First-principles data

rev-vdW-DF2+SOC gives BaSrIrNiO6 (#216) (remark: doubtful: it includes the strain energy of another functional's geometry) an excess enthalpy over a mechanical mixture of Fm-3m Ba2IrNiO6 and Fm-3m Sr2IrNiO6 of -14.94 meV/atom.